With PET-OMat-S (machine-learned potential), we obtain for Mn₂AgAl₃ in #123 a bulk modulus of 119 GPa.
With PBEsol+D3, we obtain for Na substituting for Hg in HgTe in P3221 (1 in 12) (remark: doubtful: it includes the strain energy of another functional's geometry) a substitution energy of -1.5 eV.
Calculations on Ge substituting for Ga (site 6 of 7) in Ga7P6As in R3m (1 in 21) with DFT (PBEsol) (remark: doubtful: it relaxed to a cell whose proportions differ from the given one's by over 8%) yield a substitution energy of 1.6 eV.
With HISS+SOC, we obtain for a (110)-oriented surface of TiIrZnGa in #216 (t_film = 6.5 Å) a calculated band gap of 0.0 eV.
Calculations on a (100)-oriented surface of Sc₄SbTe₃ in #139 (t_film = 8.7 Å) with DFT-LDA yield a density of states within about 0.2 eV of the Fermi level of 0.636 states/eV per atom.
Calculations on a (100)-oriented surface of ScGeO in #129 (t_film = 5.5 Å) with r2SCAN meta-GGA yield a work function of 3.2 eV.
Calculations on the Cs_{Ba} defect in BaRhCu₂ in #160 (substituted fraction x = 1/8) with r2SCAN+D3(BJ)-ATM yield a density of states within about 0.4 eV of the Fermi level of 0.514 states/eV per atom.
With PET-OMat-S (machine-learned potential), we obtain for Ta₄Nb₄Co in #139 a shear modulus (Hill average) of 37.55 GPa, a Young's modulus (Hill average) of 105.5 GPa, an elastic constant C11 of 246.7 GPa, an elastic constant C12 of 145.6 GPa, an elastic constant C13 of 157.1 GPa and an elastic constant C33 of 244.1 GPa.
With DFT-LDA, we obtain for the V_{In}⁰ defect in a sheet of InGeS₃ (30-atom supercell) (remark: doubtful) a work function of 5.4 eV.
Calculations on a (010)-oriented surface of Pb₂Cd₂SnSe₅ in #166 (t_film = 8.4 Å) with DFT-LDA yield an electron affinity of 4.1 eV.
With DFT-LDA, we obtain for the Pt_{Rh} defect in MnRhCoGe in #216 (substituted fraction x = 1/8) (remark: doubtful: it includes the strain energy of another functional's geometry) a substitution energy of 0.5 eV.
Calculations on the Sn_{Ga} defect in Ca₅GaGe₂ in #140 (substituted fraction x = 1/4) with r2SCAN meta-GGA yield a substitution energy of -1.3 eV.